Computed values

1. polar orthorhombic Hf0.5Zr0.5O2 (Pca2_1) (111) surface, polar axis c, with water at a chemical potential of -1.5 eV from a free molecule's energy at 0 K, lowest termination found, mean of both sides, with OH⁻ added on the polarization's positive face and H⁺ added on its negative one: r2SCAN+rVV10 (remark: not checked against measurements) water coverage 1.1 H2O per nm²
2. the (10-10) surface of α (corundum, R-3c) Al2O3, with water at a chemical potential of -1.0 eV from a free molecule's energy at 0 K, lowest termination found: r2SCAN+rVV10 (remark: not checked against measurements) water coverage 9.7 H2O per nm²
3. (110) surface of polar orthorhombic (Pmn21) HfO2, with water at a chemical potential of -1.5 eV from a free molecule's energy at 0 K, lowest termination found: r2SCAN+rVV10 (remark: not checked against measurements) water coverage 4.3 H2O per nm²